Relaxed structures from a DFT study of SiH2Cl2 adsorbed on zinc-blende ZnS(110), with one H2S for each top Zn, a third of them split into SH and H

They can include metastable forms and reference structures, such as a clean host or a free molecule. Learned potentials proposed many of the starting structures, and made any amorphous part.

A slab (Cl2H14S36SiZn30), relaxed in r2SCAN+rVV10 with the first 24 atoms held:
83
Lattice="11.3905 0 0 0 10.7391 0 0 0 31" pbc="T T F"
S 1.895 3.932 5.009
S 5.694 3.935 5.002
S 9.492 3.94 5
S 1.895 9.301 5.009
S 5.688 9.309 5
S 9.487 9.304 5.002
Zn 0.001 4.998 5.58
Zn 3.793 4.993 5.576
Zn 7.592 4.996 5.572
Zn 3.789 10.368 5.58
Zn 7.589 10.366 5.572
Zn 11.387 10.363 5.576
Zn 5.689 2.686 6.943
Zn 9.492 2.686 6.937
Zn 5.689 8.055 6.937
Zn 9.491 8.056 6.943
Zn 1.89 2.691 6.958
Zn 1.901 8.06 6.958
S 3.791 1.343 7.074
S 7.591 1.341 7.067
S 11.386 1.336 7.069
S -0.001 6.712 7.073
S 3.794 6.706 7.069
S 7.59 6.71 7.067
S 1.893 4 8.924
S 5.707 4.01 8.906
S 9.492 3.992 8.922
S 1.882 9.389 8.906
S 5.691 9.37 8.909
S 9.486 9.365 8.926
Zn 11.36 -0.001 8.983
Zn 3.791 5.342 8.974
Zn 7.616 5.363 8.974
Zn 11.382 5.353 8.983
Zn 3.8 10.721 8.979
Zn 7.592 10.724 8.978
Zn 1.896 7.97 10.728
Zn 5.69 2.621 10.753
S 3.804 6.693 10.846
S 7.601 6.723 10.843
S 3.782 1.339 10.854
S 7.6 1.321 10.875
S 11.381 1.359 10.854
Zn 1.894 2.739 10.887
Zn 9.47 2.73 10.886
S 11.375 6.678 10.884
Zn 5.69 8.085 10.853
Zn 9.512 8.094 10.884
S 5.609 4.152 12.587
S 1.958 9.493 12.558
Zn 11.34 5.186 12.688
Zn 7.682 5.338 12.679
Zn 7.652 10.569 12.666
Zn 11.293 10.711 12.688
Zn 4.005 0.063 12.778
S 1.856 3.934 12.838
Zn 3.547 5.477 12.829
S 5.743 9.312 12.789
S 9.43 3.911 12.866
S 9.545 9.281 12.861
H 2.067 8.642 13.606
H 5.561 3.35 13.671
H 0.683 2.44 14.009
H 6.854 7.796 13.989
H 4.284 7.789 14.122
H 8.151 2.299 14.207
H 10.785 7.651 14.206
S 7.459 6.747 14.645
S 7.679 1.137 14.739
S 0.196 1.334 14.67
S 3.909 1.27 14.714
H 6.359 1.491 14.698
S 3.584 6.781 14.69
H 1.203 6.893 14.707
S 11.279 6.507 14.756
H 1.485 0.952 14.922
H 6.257 6.262 15.046
H 4.328 0.253 15.49
H 2.98 4.075 15.767
Cl 5.781 4.003 16.55
Si 3.771 3.875 16.99
H 3.545 2.577 17.645
Cl 3.299 5.346 18.328

A slab (Cl2H14S36SiZn30), relaxed in r2SCAN+rVV10 with the first 24 atoms held:
83
Lattice="11.3905 0 0 0 10.7391 0 0 0 31" pbc="T T F"
S 1.895 3.932 5.009
S 5.694 3.935 5.002
S 9.492 3.94 5
S 1.895 9.301 5.009
S 5.688 9.309 5
S 9.487 9.304 5.002
Zn 0.001 4.998 5.58
Zn 3.793 4.993 5.576
Zn 7.592 4.996 5.572
Zn 3.789 10.368 5.58
Zn 7.589 10.366 5.572
Zn 11.387 10.363 5.576
Zn 5.689 2.686 6.943
Zn 9.492 2.686 6.937
Zn 5.689 8.055 6.937
Zn 9.491 8.056 6.943
Zn 1.89 2.691 6.958
Zn 1.901 8.06 6.958
S 3.791 1.343 7.074
S 7.591 1.341 7.067
S 11.386 1.336 7.069
S -0.001 6.712 7.073
S 3.794 6.706 7.069
S 7.59 6.71 7.067
S 1.892 4 8.922
S 5.706 4.01 8.908
S 9.489 3.989 8.923
S 1.884 9.389 8.905
S 5.692 9.366 8.913
S 9.484 9.368 8.924
Zn 3.791 5.343 8.974
Zn 11.379 5.35 8.981
Zn 7.614 5.363 8.973
Zn 3.805 10.721 8.979
Zn 7.588 10.726 8.98
Zn 11.363 10.736 8.981
Zn 1.894 7.969 10.725
S 11.382 1.358 10.849
Zn 5.69 2.63 10.763
S 3.801 6.692 10.847
S 7.599 6.72 10.844
S 3.786 1.34 10.853
S 7.594 1.319 10.882
Zn 1.897 2.736 10.882
Zn 9.47 2.724 10.886
S 11.373 6.677 10.882
Zn 5.686 8.086 10.864
Zn 9.507 8.087 10.871
S 5.616 4.168 12.597
S 1.951 9.493 12.553
Zn 11.353 5.18 12.683
Zn 7.699 5.324 12.675
Zn 7.619 10.565 12.674
Zn 11.307 10.727 12.693
Zn 4.008 0.056 12.773
S 1.865 3.926 12.834
Zn 3.545 5.482 12.833
S 5.727 9.291 12.812
S 9.542 9.304 12.839
S 9.446 3.9 12.867
H 2.054 8.641 13.602
H 5.569 3.371 13.684
H 0.681 2.445 14.012
H 4.191 7.82 14.146
H 8.129 2.294 14.226
H 6.554 7.509 14.188
H 8.481 7.623 14.159
H 10.943 7.687 14.163
S 7.573 6.726 14.648
S 7.66 1.128 14.748
S 0.204 1.335 14.674
S 3.896 1.266 14.708
H 6.339 1.483 14.716
S 11.339 6.522 14.738
H 1.302 6.829 14.705
S 3.534 6.777 14.698
H 1.501 0.964 14.917
H 4.305 0.248 15.487
H 2.941 4.069 15.794
Cl 5.778 4.079 16.436
Si 3.801 3.881 16.972
H 3.636 2.568 17.616
Cl 3.351 5.318 18.352

A slab (Cl2H14S36SiZn30), relaxed in r2SCAN+rVV10 with the first 24 atoms held:
83
Lattice="11.3905 0 0 0 10.7391 0 0 0 31" pbc="T T F"
S 1.895 3.932 5.009
S 5.694 3.935 5.002
S 9.492 3.94 5
S 1.895 9.301 5.009
S 5.688 9.309 5
S 9.487 9.304 5.002
Zn 0.001 4.998 5.58
Zn 3.793 4.993 5.576
Zn 7.592 4.996 5.572
Zn 3.789 10.368 5.58
Zn 7.589 10.366 5.572
Zn 11.387 10.363 5.576
Zn 5.689 2.686 6.943
Zn 9.492 2.686 6.937
Zn 5.689 8.055 6.937
Zn 9.491 8.056 6.943
Zn 1.89 2.691 6.958
Zn 1.901 8.06 6.958
S 3.791 1.343 7.074
S 7.591 1.341 7.067
S 11.386 1.336 7.069
S -0.001 6.712 7.073
S 3.794 6.706 7.069
S 7.59 6.71 7.067
S 1.893 4.001 8.925
S 5.71 4.016 8.899
S 9.491 3.995 8.923
S 1.878 9.387 8.902
S 5.691 9.364 8.914
S 9.488 9.359 8.932
Zn 11.358 0 8.983
Zn 3.791 5.345 8.975
Zn 7.617 5.371 8.979
Zn 11.383 5.355 8.987
Zn 3.801 10.714 8.973
Zn 7.593 10.716 8.974
Zn 5.692 2.611 10.732
Zn 1.893 7.964 10.717
S 3.783 1.334 10.838
S 7.596 6.739 10.849
S 7.602 1.312 10.871
S 11.38 1.361 10.853
Zn 1.898 2.742 10.892
Zn 9.467 2.73 10.886
S 3.802 6.693 10.852
S 11.378 6.668 10.901
Zn 5.681 8.1 10.875
Zn 9.52 8.092 10.895
S 1.983 9.502 12.542
S 5.612 4.142 12.555
Zn 11.357 5.138 12.691
Zn 7.674 5.341 12.671
Zn 7.653 10.564 12.664
Zn 11.313 10.707 12.674
Zn 4.026 0.105 12.796
Zn 3.522 5.408 12.787
S 5.737 9.322 12.822
S 1.848 3.876 12.865
S 9.415 3.916 12.861
S 9.556 9.289 12.876
H 5.515 3.316 13.62
H 2.047 8.643 13.581
H 6.878 7.796 14.029
H 8.22 2.313 14.148
H 4.271 7.709 14.144
H 10.882 7.659 14.173
S 3.897 1.464 14.628
S 7.707 1.18 14.719
S 0.234 1.298 14.691
H 1.619 1.357 14.7
H 6.401 1.57 14.653
S 3.643 6.651 14.703
S 7.408 6.702 14.673
H 1.276 6.828 14.67
S 11.332 6.512 14.751
H 6.152 6.274 14.982
H 0.204 0.253 15.542
H 4.313 0.522 15.495
H 2.256 9.285 15.65
Si 2.698 9.018 17.028
Cl 4.732 9.204 17.134
H 2.292 7.707 17.553
Cl 1.834 10.477 18.181
